DFT results

amorphous oxide with a metal composition of In:Ga:Zn = 2:1:1, O atom (neighbours Zn at 1.89 Å (which has 3 O), Zn at 1.99 Å (4 O), In at 2.16 Å (4 O), In at 2.28 Å (6 O); 2.69 Å from the defect) at an O vacancy (charge 0; the missing O was bonded to 2 In and 2 Zn; nearest metals Zn at 1.6 Å, In at 1.9 Å, In at 2.2 Å, Zn at 2.4 Å and In at 3.5 Å), 1 eV broadening, energies calibrated against the measured ZnO peak | LAK with a full core hole on r2SCAN geometries (remark: such values missed their lab check; a learned potential made the glass) | O K-edge onset energy (σ = 0.25 Mb) 531.46 eV | absorption-weighted mean photon energy ⟨E⟩ at the O K edge from 528 to 548 eV 538.19 eV | O K-edge XAS peak position (1st of 2 peaks) 535.0 eV | O K-edge NEXAFS peak energy (2nd peak out of 2) 538.7 eV
amorphous In-Ga-Zn oxide (In:Ga:Zn = 10:1:1), O atom (of a hydroxyl; neighbours Ga at 1.86 Å (which has 5 O), In at 2.24 Å (6 O); H at 0.996 Å; 1.0 Å from the defect) at interstitial H (charge +1; as a hydroxyl; nearest metals Ga at 2.4 Å, In at 2.6 Å, In at 2.8 Å, In at 2.9 Å and Zn at 3.2 Å), 1 eV broadening, energy scale calibrated to ZnO's measured peak | r2SCAN with half a core hole (remark: such values missed their lab check; a learned potential made the glass; includes a lasting rearrangement of the glass) | O K-edge onset energy (σ = 0.25 Mb) 533.87 eV | absorption-weighted mean photon energy ⟨E⟩ at the O K edge from 528 to 548 eV 540.01 eV | O K-edge XAS peak position (1st of 2 peaks) 536.0 eV | O K-edge NEXAFS peak energy (2nd peak out of 2) 540.3 eV